Ti2CoNi2Si4 (space group P3m1), neutral Ni vacancy (next to 5 Si and 3 Ti), 36-atom cell by HISS -> mean density of states in a window of roughly ±0.4 eV centred on EF 0.234 states/eV per atom
Sc2AgGa (space group P4/mmm, no. 123), neutral Ag-on-Ga antisite (Ag_Ga), 32-atom simulation cell by DFT-LDA -> mean density of states in a window of roughly ±0.4 eV centred on EF 0.851 states/eV per atom
LaHfSbO6 (11-20) (space group P312, no. 149), film thickness 5.4 Å by HSE06 hybrid DFT -> calculated smallest valence-to-conduction band gap at the same k-point 4.243 eV
Ta5Mo3 (space group Pmm2, no. 25) by r2SCAN meta-GGA -> a-axis length 3.216 angstrom, b lattice parameter 6.458 angstrom, lattice constant c 6.549 angstrom